Formula	Symmetry	System	Theory	Remark	Result
gaseous Si(CH2SiMe3)F3	-	name: trifluoro(trimethylsilylmethyl)silane	binary-encounter-Bethe (BEB) theory on G0W0 levels//ωB97X-D3(BJ)	not checked against measurements	electron energy E_max at peak ionization cross section 82 eV
solid-to-gas transition 2 HgI₂ → Hg₂I₄	-	layer lattice, sp. gr. I41/amd, primitive-cell Z = 8	rev-vdW-DF2	this method missed its lab check on differences between like compounds; this functional's sublimation energies depend on the pseudopotentials	sublimation energy at 0 K without ZPE 146.6 kJ/mol; latent heat of sublimation at 298 K 141.6 kJ/mol
HfZrO₄	Pc	Y_{Zr}–V_{O} center, 1Hf+2Zr-coordinated O site (mean 2.11 Å), net spin polarization 1 μB in the 0 charge state and 0 μB in the -1 charge state, -1 state taken in its metastable configuration	DD-r²SCAN	the pair isn't bound at some charges; such values missed their lab check	E(q = 0, R_eq of q = -1) − E(q = 0, R_eq of q = 0) 0.93 eV; Huang–Rhys factor in charge state 0, starting from the geometry of charge state -1 24; energy of the effective phonon mode at charge 0, 1D configuration coordinate for the 0/-1 transition 32 meV; E(q = -1, R_eq of q = 0) − E(q = -1, R_eq of q = -1) 0.88 eV; Huang–Rhys factor in charge state -1, starting from the geometry of charge state 0 23; energy of the effective phonon mode at charge -1, 1D configuration coordinate for the 0/-1 transition 31 meV
Si(100)-(2×1), with one F on each dimer atom	-	one impact of a neutral 25 eV Cl atom, incident along the normal, aimed at a point 0.1 Å from the highest Si atom, on a line that passes 0.59 Å from F 1.5 Å above the top and 0.10 Å from Si at the top, slab at 0 K	r²SCAN+rVV10 on r²SCAN geometries	not checked against measurements; one trajectory, not a mean	post-impact energy change, relaxed slab holding the Cl plus departed species at rest, referenced to the pristine slab plus free projectile 1.32 eV
gaseous In(OAc)2	-	name: bis(acetato)indium	G0W0@ωB97X-D3(BJ)//ωB97X-D3(BJ)	not checked against measurements	binding energy of occupied level 7, counted from the highest, with levels of like energy grouped 13.5 eV; binding energy of occupied level 8, counted from the highest, with levels of like energy grouped 13.9 eV; binding energy of occupied level 9, counted from the highest, with levels of like energy grouped 14.5 eV; binding energy of occupied level 10, counted from the highest, with levels of like energy grouped 14.6 eV; binding energy of occupied level 11, counted from the highest, with levels of like energy grouped 16.0 eV; binding energy of occupied level 12, counted from the highest, with levels of like energy grouped 16.1 eV
PtAl	P2₁3	freestanding 4.88-nm-thick (100)-oriented thin film, 40 atomic layers, both surfaces Al/Pt-terminated and cleaved 0.92 Å above the next Al/Pt layer	PBEsol on rescaled r²SCAN geometries	not checked against measurements	energy per atom relative to the bulk crystal at 0 K 0.061 eV/atom; excess energy normalized by the nominal surface area at 0 K 1.64 J/m²
hydroxylated monoclinic HfO2(-111), with 2.3 terminal OH, 2.3 bridging OH and 2.3 H2O per nm²	-	one impact of a neutral 25 eV Ar atom, incident along the normal, on a line that passes 1.16 Å from H 0.2 Å above the top and 1.18 Å from O 0.3 Å below the top, slab at 0 K, at the moment of the greatest force on the projectile	r²SCAN molecular dynamics	the total energy wasn't well conserved; one trajectory, not a mean	projectile's kinetic energy 1.37 eV
amorphous In-Ga-Zn-O (In:Ga:Zn = 5:1:6)	-	In atom (with a share of the trapped electrons; neighbours O at 2.14, 2.20, 2.24 and 2.36 Å; H at 2.03 Å; nearest metal In at 2.89 Å; 1.85 Å from the defect) at an O vacancy with one H 2.6 Å away (charge -1; as H on metal; the missing O was bonded to 2 In and 2 Zn; the metals nearest to the vacant site are In at 1.6 Å, In at 1.9 Å, Zn at 2.6 Å, Zn at 2.7 Å and Zn at 2.9 Å)	r2SCAN	such values missed their lab check, which had only other elements; a learned potential made the glass; it may ionize in a larger cell; metals trap two of the electrons, and in HSE06 such forms are almost never as stable as charge +1	C_Q(¹¹⁵In) 162 MHz; EFG asymmetry parameter η 0.83
hydroxylated (101) face of α-cristobalite SiO₂ with 4.9 OH nm⁻² present as single silanols	-	band of the bend of OH bonded to Si (the higher in wavenumber of 2 such; one mode per cell) at the reacting site before the step O-Ru(C5H5)* + HCOOH → O-Ru(O2CH)* + CpH (earlier: RuCp2 binds at O-H and loses Cp as CpH), computational cell 1.6 nm² in area	rev-vdW-DF2	not checked against measurements	infrared intensity per cell for polarization perpendicular to the surface 34 km/mol
monoclinic ZrO2	P21/c	Ti on Zr's site next to Y on Zr's site, charge 0, spin 1/2, about C1 symmetry, nucleus: Ti with 6 O at 1.85 to 2.14 Å, part of the defect, 2.85 Å from the atom with the most spin	HSE06	not checked against measurements; a lower, rearranged state exists	⁴⁷Ti QCC -14.1 MHz; EFG asymmetry parameter η 0.86
amorphous In-Ga-Zn oxide (In:Ga:Zn = 3:1:1)	-	O atom (bonded to 2 In and 1 Zn at 1.97 to 2.20 Å), defect-free, quenched sample 5	HSE06 on r²SCAN geometries	such values missed their lab check; a learned potential made the glass	C_Q(¹⁷O) -4.28 MHz
Ti substituting for Al at the Al₃Sc(111)/N-terminated WC-type TaN(0001) coincidence interface	-	one solute atom per 0.87 nm², with TaN strained -1.6% and -1.6% to fit a 1:4 surface-cell match at 0° rotation	r2SCAN	this method missed its lab check; an idealized interface, with no sites tried inside the TaN; a lower, rearranged form isn't counted; may not be fully relaxed; the conductor would break within itself first; the fracture surfaces are metastable	ΔW_sep per solute atom (Rice-Wang), solute on the TaN fracture surface, negative for embrittlement -2.60 eV; ΔW_sep (solute on the TaN fracture surface) -0.48 J/m²
alpha-quartz GeO₂	P3₁21	Hf_{Ge}–Hf_{Ge} center, charge +1, spin 1/2, about C1 symmetry, nucleus: Ge with 4 O at 1.72 to 1.75 Å, 3.68 Å from the atom with the most spin	PBEsol on HSE06 geometries	a lower, rearranged state exists; the sign means little, as η is near 1	⁷³Ge quadrupolar coupling constant 16.4 MHz
ZrSi₂	Cmcm	zinc interstitial migration, axis convention c < a < b	r2SCAN	not checked against measurements	E_m in the (010) plane 1.53 eV; upper-bound activation energy for migration in three dimensions 4.30 eV; solution energy at the highest saddle point, relative to bulk Zn 3.57 eV
2H-WSe₂ (space group P63/mmc) with Sb replacing 2.08% of the Se atoms (6.7×10²⁰ cm⁻³)	-	bulk layered structure, periodically repeated neutral impurities, r2SCAN+rVV10 lattice of the pure host, spin-orbit coupling not included	r²SCAN on r²SCAN+rVV10 geometries	not checked against measurements	energy of the electron valley a fraction 0.25 from K toward H, referenced to the CBM, undoped host 0.255 eV; variation with doping of E_c − E_CBM for the valley at 0.25 of the way from K to H 0.018 eV; E_VBM − E_v(K) in the undoped host 0.225 eV; Δ(E_VBM − E_K) of the valence valley at K on doping -0.091 eV
bare Al₂O₃(0001) in the α phase	-	one impact of a neutral 50 eV Ar atom, incident along the normal, aimed at a point 0.1 Å from the highest Al atom, on a line that passes 0.10 Å from Al at the top and 1.61 Å from O 0.1 Å below the top, slab at 0 K, depths below the host's highest atom, negative above it	r²SCAN molecular dynamics	one trajectory, not a mean	projectile kinetic energy at 52.3 fs 0.97 eV; projectile kinetic energy at 75.3 fs 2.21 eV; projectile kinetic energy at 94.5 fs 2.46 eV; projectile kinetic energy at 112.3 fs 2.51 eV; projectile kinetic energy at 129.6 fs 2.48 eV